compound	symmetry	case	functional	remark	result
clean InN(0001̄) with a 2×2 In-adatom reconstruction	-	reaction CH4(g) → CH3* + H* (dissociative adsorption; CH3 goes to the In adatom and H to the N rest atom) at an adatom and the nearest rest atom (bare In and bare N), 1.30 nm² surface cell	transition-state theory on RPBE//r2SCAN+rVV10	r2SCAN+rVV10 missed its lab check on barriers; a spin crossing wasn't calculated	log rate (base 10, s⁻¹ per free site) with the gas at 1 Torr as the initial state, at 400 °C -0.2; log rate (base 10, s⁻¹ per free site) with the gas at 1 Torr as the initial state, at 550 °C 0.8; log rate (base 10, s⁻¹ per free site) with the gas at 1 Torr as the initial state, at 700 °C 1.5
ZrN	Fm3̄m, #225	vacancy-assisted Mg migration, at a Zr lattice site with a paired Zr vacancy, rich limits bounded by the pure elements or by spontaneously forming vacancies, no competing compounds included	PBEsol on r2SCAN geometries	the same calculation in r2SCAN missed its lab check; diffusion in real samples may be far faster	activation energy of diffusion with equilibrium vacancies, Zr-rich 7.19 eV; activation energy of diffusion with equilibrium vacancies, N-rich 4.22 eV
hydroxylated α-Al₂O₃(0001) surface with 15.3 nm⁻² of bridging OH	-	reaction O-H* + Sn(OMe)4 → O-Sn(OMe)3* + MeOH (first ligand exchange), 1.37 nm² supercell	r2SCAN+rVV10	this method missed its lab check on barriers	energy barrier relative to the adsorbed reactants 0.31 eV; energy of the activated complex with the isolated reactants taken as zero -1.79 eV; reverse activation energy relative to the adsorbed products 0.31 eV
N-doped Pca2₁ HfO₂ with N substituting on 3.12% of the anion sublattice and compensating O vacancies on 1.56% of O sites	-	biaxially strained (+2%) (111) film, Hf₃₂O₆₁N₂ cell, single-domain polarization reversal passing through the tetragonal phase	LDA	not checked against measurements; the tetragonal structure is distorted	ΔE_sw (switching barrier) 50.3 meV per formula unit; energy of the polarization-reversed state with respect to the starting state, for a fixed dopant arrangement -0.1 meV per formula unit; P_s along c (ΔP/2) 48.3 μC cm⁻²
(0001)-oriented hexagonal La₂O₃ with a hydroxylated surface carrying 10.0 OH sites per nm²	-	S atom (in SH; bonded to H, and to La of the surface; accepting 5 H bonds from O) of reacted H2S (split into SH (on La) and H (on O)), areal coverage of 0.83 per square nanometer	PBEsol ΔSCF on r2SCAN+rVV10 geometries	its lab check passed, but had no case like this; one of several forms of this termination; the surface is metastable, as it has a lower form; other products may be lower; a little less sure, as it converged slowly	S 2p3/2 core ionization energy (relative to the vacuum level of the surface with no adsorbate, calibrated using one experimental peak) 164.97 eV
amorphous Ga-Zn-O with Ga:Zn = 5:1	-	O atom (bonded to 3 Ga at 1.89 to 1.96 Å) (the higher in coupling of 2 such), undefected host, quenched structure no. 4	r2SCAN with semicore states	such values missed their lab check; a learned potential made the glass	C_Q (e²qQ/h) of ¹⁷O 5.50 MHz
amorphous Ga-Zn-O with Ga:Zn = 1:5	-	O atom (bonded to 4 Zn; 2.78 Å from the defect) at an O vacancy holding one H (charge -1; as H on metal; the missing O was bonded to 1 Ga and 3 Zn; nearest metals Ga at 1.6 Å, Zn at 1.7 Å, Zn at 2.1 Å, Zn at 2.2 Å and Zn at 3.0 Å)	LAK on r2SCAN geometries	such values missed their lab check; a learned potential made the glass; it may ionize in a larger cell; metals trap two of the electrons, and in HSE06 such forms are almost never as stable as charge +1	C_Q (e²qQ/h) of ¹⁷O -1.71 MHz
amorphous In-Ga-O with In:Ga = 3:1	-	O atom (bonded to 3 In and 1 Ga; 2.69 Å from the defect) at an O vacancy (charge 0; the missing O was bonded to 3 In and 1 Ga; nearest metals In at 1.7 Å, In at 2.0 Å, Ga at 2.4 Å, In at 2.7 Å and In at 3.6 Å)	r²SCAN	not checked against measurements; a learned potential made the glass; with the core hole its sign may differ	O 1s binding energy shift in the initial-state approximation, relative to the O mean in the pristine film 0.07 eV; defect-induced initial-state shift in the O 1s binding energy of the same atom 0.00 eV
aniline adsorbed on hydroxylated monoclinic ZrO2(001), with 7.5 bridging OH per nm²	-	undissociated, 0.93 molecules/nm²	r2SCAN+rVV10	not checked against measurements	E_ads (negative for stable adsorption) -1.22 eV
In_P near the interface of pseudomorphic In₀.₅Ga₀.₅As on InP(001)	-	8.1 Å into the InP from interface 1, site bonded to 4 In	HISS	one site in one model; the same calculation in HSE06 missed its lab check	energy of the +1/0 transition level relative to the valence-band edge of In₀.₅Ga₀.₅As 0.25 eV; energy of the 0/-1 transition level relative to the valence-band edge of In₀.₅Ga₀.₅As 0.60 eV
polar Pca2₁ phase of HfO₂ with 6.25 cat.% Sc and 6.25 cat.% V	-	σ = 0, Hf₂₈Sc₂V₂O₆₄ SQS (one configuration), monodomain, direction 1 = longest axis, direction 3 = +P defined from the fluorite structure	HSE	not checked against measurements	thin-film piezoelectric coefficient d33,f along c, substrate-clamped -4.84 pm/V
β-Si3N4(0001) with 6.0 NH2 and 6.0 NH per nm²	-	etch step (*N)2(*NH)SiCl + H2O(g) → (*N)2(*NH)Si(OH) + HCl(g) (H2O replacing Cl), 1.50 nm² cell	r2SCAN+rVV10	not checked against measurements	energy of adsorption before reaction (negative = favourable) -0.44 eV; ΔE (separated reactants → separated products) 0.02 eV; energy of the separated products relative to the separated reactants for the best site found -0.31 eV; E(adsorbed products) − E(separated reactants) -0.29 eV
B4 ZnO	-	substitutional Ru impurity at the Zn site, M_tot = 0 μ_B at q = +2, M_tot = 1 μ_B at q = +1, metastable state at q = +1	HSE	a lower electronic state was found; from an extrapolated curve; such barriers missed their lab check, and real ones can be far lower	classical barrier for electron capture at charge state +2 (configuration-coordinate diagram) 0.04 eV; non-radiative electron-capture barrier by Marcus theory, starting from charge state +2 0.04 eV; E_b (Marcus), hole capture, q = +1 0.11 eV
Si₂CN₄	Aea2, #41	substitutional Mg impurity at the C site	r2SCAN with HSE06 band edges	the host's gap may be too narrow	trap level E_t − E_v (+2/+1) 2.13 eV; trap depth E_c − E_t (+2/+1) 3.64 eV; trap level E_t − E_v (−1/−2) 3.50 eV; trap depth E_c − E_t (−1/−2) 2.27 eV
monoclinic HfO₂(1̄11) bearing 2.3 terminal OH and 2.3 bridging OH per nm² (hydroxylated)	-	reaction O-H* + Ge2H6 → O-GeH3* + GeH4 (first ligand exchange; GeH3 = germyl), 1.31 nm² supercell	transition-state theory on HSE06-D3(BJ)//r2SCAN+rVV10	r2SCAN+rVV10 missed its lab check on barriers	log10 k for the surface reaction of the adsorbed reactant (k in s⁻¹, 300 °C) 2.0; log10 k for the surface reaction of the adsorbed reactant (k in s⁻¹, 400 °C) 3.4
ZnTe	F4̄3m, #216	substitutional Mg impurity at the Zn site, N_defect = 1E+20 cm-3, zero defect charge	HSE06 (partly with r2SCAN force constants) + T-matrix and Boltzmann transport	the same calculation in r2SCAN missed its lab check; the change in the bonds probably reaches beyond the atoms calculated	κ_lat at 300 K with the defects modeled as pure mass disorder 17.0 W/m-K; lattice thermal conductivity at 300 K with defect scattering from force-constant changes only 16.4 W/m-K
CH2OH adsorbed on Ru(0001) precovered with 1.3 hfac per nm²	-	1.59 nm² cell, hfac: hexafluoroacetylacetonate	rev-vdW-DF2	this method missed its lab check on clean surfaces	formation energy taking CH₄(g), H₂O(g) and H₂(g) as reference states 0.43 eV
amorphous Ga-Zn-O with Ga:Zn = 1:1	-	Zn atom (bonded to 4 O; 1.91 Å from the defect) at an O vacancy (charge +2; the missing O was bonded to 1 Ga and 2 Zn; nearest metals Zn at 1.9 Å, Ga at 2.4 Å, Zn at 2.4 Å, Ga at 2.7 Å and Zn at 2.8 Å)	LAK on r2SCAN geometries	such values missed their lab check; a learned potential made the glass; the sign means little, as η is near 1	C_Q(⁶⁷Zn) 15.9 MHz
Sb replacing Si at the coincidence interface between tetragonal MoSi₂ (110) and β-phase Si₃N₄ (0001)	-	substitutional on Si (1.0 Å from the interface plane, one solute per 0.53 nm²), 3:1 commensurate cells, misorientation 29.9°, Si₃N₄ strains 3.1% and 2.8%	r²SCAN	not checked against measurements; an idealized interface, with no sites tried inside the Si3N4	solute binding energy relative to a substitutional site in bulk MoSi₂, negative if bound -0.59 eV
amorphous InGaZnO4 of low density (5.24 g/cm³)	-	O atom (of those within 4 Å) whose 1s level changes most at an O vacancy (charge 0)	r2SCAN ΔSCF	not checked against measurements; a learned potential made the glass; some sites aren't minima in HSE06; some sites include a lasting rearrangement of the glass	ΔE_B(O 1s) relative to the O average in the defect-free film (mean of 33 sites) 0.06 eV; O 1s core-level binding energy shift relative to the O average in the defect-free film (minimum over 33 sites) -0.76 eV; O 1s chemical shift with respect to the average O 1s binding energy in the defect-free film, highest of 33 sites 0.91 eV; dispersion (1 s.d.) of oxygen 1s core-level shifts among 33 sites 0.44 eV
amorphous In-Ga-Zn-O (In:Ga:Zn = 1:1:2)	-	Zn atom (bonded to 3 O; to 4 O without the defect; 1.72 Å from the defect) (the higher in coupling of 2 such) at an O vacancy (charge 0; the missing O was bonded to 1 Ga and 3 Zn; nearest metals Ga at 1.4 Å, Zn at 1.7 Å, Zn at 1.7 Å, Zn at 2.3 Å and Zn at 3.3 Å)	HSE06 on r2SCAN geometries	such values missed their lab check; a learned potential made the glass	C_Q(⁶⁷Zn) 26.2 MHz
gas-phase ligand-exchange intermediate (reactants Rh(CH₂CHCH₂)₃ + TiCl₄, products Rh(CH₂CHCH₂)₂Cl + Ti(CH₂CHCH₂)Cl₃)	-	spin singlet, original and newly formed bonds coexisting	PW6B95-D3(BJ)//ωB97X-D3(BJ)	not checked against measurements	relative enthalpy ΔH at 298 K (isolated reactants taken as zero) -7.3 kJ/mol
bimolecular gas-phase exchange W(CH₃)₆ + Si₂H₆ → WH(CH₃)₅ + CH₃SiH₂SiH₃	-	-	transition-state theory with Eckart tunneling on PW6B95-D3(BJ)//ωB97X-D3(BJ)	not checked against measurements	log10 of the high-pressure-limit rate constant (cm³ molecule⁻¹ s⁻¹) at 100 °C -23.3; log10 of the high-pressure-limit rate constant (cm³ molecule⁻¹ s⁻¹) at 200 °C -21.7; log10 of the high-pressure-limit rate constant (cm³ molecule⁻¹ s⁻¹) at 300 °C -20.7; log10 of the high-pressure-limit rate constant (cm³ molecule⁻¹ s⁻¹) at 400 °C -20.0
a-SiO_x with x = 1.75 (simulation cell: Si₄₀O₇₀)	-	reaction Si-Si + NH3 → Si-NH2 + H-Si of one molecule with one Si-Si bond, local geometry of one site picked for a low-lying saddle point: 2.37 Å bond from the attacked Si (bound to 3 O, 1 Si) to the leaving Si (bound to 3 O, 1 Si, angles to the bond 107°, 110° and 112°)	r2SCAN+rVV10	this method missed its lab check on reaction energies; the glass is a bond-switching model	G(products) − G(reactants) at 25 °C with each gas at 1 bar -0.22 eV; G(products) − G(reactants) at 400 °C with each gas at 1 bar 0.37 eV; G(products) − G(reactants) at 900 °C with each gas at 1 bar 1.11 eV
amorphous In-Ga-Zn-O (In:Ga:Zn = 3:2:1)	-	In atom (bonded to 6 O; to 5 O without the defect; 3.97 Å from the defect) at an O vacancy (charge 0; the missing O was bonded to 1 In and 2 Ga; nearest metals Ga at 1.5 Å, Ga at 1.7 Å, In at 2.7 Å, Ga at 3.3 Å and Zn at 3.6 Å)	r²SCAN	such values missed their lab check, which had only other elements; a learned potential made the glass	QCC C_Q for In-115 232 MHz; η_Q 0.64
amorphous In-Ga-O with In:Ga = 1:1	-	O atom (bonded to 2 In and 1 Ga; 3.27 Å from the defect) at an O vacancy (charge +2; the missing O was bonded to 3 In; nearest metals In at 2.7 Å, In at 2.7 Å, Ga at 2.8 Å, In at 2.9 Å and In at 3.2 Å)	LAK on r2SCAN geometries	such values missed their lab check; a learned potential made the glass	C_Q (e²qQ/h) of ¹⁷O 5.03 MHz
O-vacancy defect near the interface of an amorphous HfO₂ film on amorphous SiO₂	-	0.6 Å into the amorphous HfO2 from interface 2, total charge +2, reaction: H in the O vacancy + H on a nearby anion → the vacancy + H2	HSE	one path at one site in one model; may include a change elsewhere in the stack; the reactants have a lower arrangement; the products have a lower arrangement; not checked against measurements	energy of reaction (final minus initial state) 0.30 eV
monoclinic HfO₂ (P21/c) alloyed with La and P at 6.25% and 6.25% of the metal sites, respectively	-	unstressed, disorder represented by a single Hf₂₈La₂P₂O₆₄ quasirandom cell	r2SCAN+rVV10	not checked against measurements; the polar phase is strongly distorted	total energy relative to the ferroelectric orthorhombic phase (Pca21) -33.6 meV per formula unit
wurtzite AlN	-	substitutional C impurity at the N site adjacent to a substitutional Ca impurity at the Al site, lowest-energy configuration for each charge state	HSE	not checked against measurements	ΔE_f (q = 0) at a hydrostatic volume change ΔV/V_0 = -1.5% 288 meV; ΔE_f (q = 0) at a hydrostatic volume change ΔV/V_0 = +1.5% -285 meV; ΔE_form (-2% biaxial strain, (001) plane, q = 0) 528 meV; ΔE_form (+2% biaxial strain, (001) plane, q = 0) -630 meV; ΔE_form (-1% strain, uniaxial stress ∥ [100], q = 0, most stable orientation) 79 meV; ΔE_form (+1% strain, uniaxial stress ∥ [100], q = 0, most stable orientation) -140 meV
rutile TiO₂	-	substitutional Hg impurity at the Ti site, M_tot = 0 μ_B at q = 0, M_tot = 1 μ_B at q = -1, metastable state at q = -1	HSE	one charge is never the lowest (negative U); depends on the cell's size	mass-weighted displacement ΔQ between charge states 0 and -1 1.77 amu^½ Å; maximum ionic displacement between the 0 and -1 charge states 0.10 Å
ZrAl₃	I4/mmm, #139	cleavage along the (101) plane, DO₂₃, cleavage between layers d = 0.49 Å apart, Al outermost on each face	r²SCAN	-	cleavage stress σ at an opening of 1.05 Å (unrelaxed) 21.2 GPa; cleavage stress σ at an opening of 1.4 Å (unrelaxed) 15.2 GPa; cleavage stress σ at an opening of 1.9 Å (unrelaxed) 8.06 GPa; cleavage stress σ at an opening of 2.6 Å (unrelaxed) 3.27 GPa; cleavage stress σ at an opening of 3.6 Å (unrelaxed) 1.18 GPa
amorphous In-Ga-Zn oxide (In:Ga:Zn = 2:1:3)	-	Zn atom (bonded to 4 O at 1.90 to 2.06 Å), defect-free, quenched sample 3	LAK on r2SCAN geometries	such values missed their lab check; a learned potential made the glass	C_Q(⁶⁷Zn) 38.9 MHz